First-principles data

Task: estimate the r²SCAN result for NaSrTlCl6 in No. 149.
Answer: electron effective mass 0.70 electron masses

Q: What does LDA give for MgZnSn2O6 in No. 44 (remark: doubtful: it includes the strain energy of another functional's geometry)?
A: The energy of mixing from ZnSnO3 and MgSnO3 in the Amm2 structure is 1.273 meV/atom.